First-principles data

When an O atom (bonded to 2 In and 2 Ga; 2.97 Å from the defect) at an O vacancy (charge +2; the missing O was bonded to 1 In, 2 Ga and 1 Zn; nearest metals In at 2.4 Å, Ga at 2.5 Å, Zn at 2.7 Å, Ga at 2.8 Å and Zn at 3.2 Å) in amorphous indium gallium zinc oxide with an atomic ratio of In:Ga:Zn = 1:4:1 is calculated with DFT-r2SCAN (remark: not checked against measurements; a learned potential made the glass; includes a lasting rearrangement of the glass; without the cell's charged background, about 0.2 eV higher per unit of positive charge; with the core hole its sign may differ), the initial-state oxygen 1s core-electron binding energy minus its mean value in the film without defects is 0.00 eV and the defect-induced initial-state shift in the O 1s binding energy of the same atom is 0.16 eV.

We ran PBE0-D3(BJ) on r2SCAN+rVV10 geometries on the reaction Si-O + HF → Si-F + H-O of one molecule with one Si-O bond in amorphous CaMgSi2O6 (mean over 2 typical bonds) (remark: barely checked against measurements; a learned potential made the glass; probably about 0.2 eV too low, to judge by coupled cluster on molecules; the search is unsure in glasses with a metal; many such bonds gave no path; the molecule may have easier ways to react; includes the molecule's move from another atom, where it may react more easily) and found that its activation energy relative to the molecule's lowest-energy state next to the bond is 1.56 eV.

When vacancy-mediated migration of In in titanium silicide Ti<sub>5</sub>Si<sub>3</sub> [P6<sub>3</sub>/mcm] (on Ti's site, paired with a vacancy of Ti, rich limits set by the pure elements or spontaneous vacancies, ignoring other compounds) is calculated with PBEsol on r2SCAN geometries (remark: the same calculation in r2SCAN missed its lab check; an upper bound; diffusion in real samples may be far faster), the E<sub>a</sub> for diffusion, equilibrium c<sub>v</sub>, Ti-rich is 5.41 eV and the E<sub>a</sub> for diffusion, equilibrium c<sub>v</sub>, Si-rich is 4.07 eV.

We ran rev-vdW-DF2//r2SCAN+rVV10 on the removal of one surface atom as Ag(g) on F-covered Ag(111) at a coverage of 3.5 F atoms/nm², starting from the clean surface (0.86 nm² cell) (remark: not checked against measurements; an upper bound) and found that its minimum removal energy over the sites sampled, any ligands coming from the surface is 3.14 eV.